At the BEEF-vdW level, orthorhombic Ag3Si (space group Cmmm) shows a lowest zone-center optical phonon frequency (negative if imaginary) of -26.52 cm⁻¹.
At the PBEsol level, Heusler TiFe2Sn (space group Fm-3m) (+3.6% shear strain between [001] and [110]) (remark: without LO-TO splitting) shows a highest Γ-point phonon frequency of 279 cm⁻¹.
At the r²SCAN+rVV10 level, 1T-TiS2 (space group P-3m1) (+1% uniaxial strain along [11-20]) shows an E_strained − E_unstrained of 0.739 meV atom⁻¹ and an applied uniaxial stress (σ > 0 for tension) of 1.440 GPa.
At the r2SCAN level, monoclinic Pb3S2Br2 (space group C2/m) shows a hole effective mass (harmonic mean over directions) of 0.388 m_e.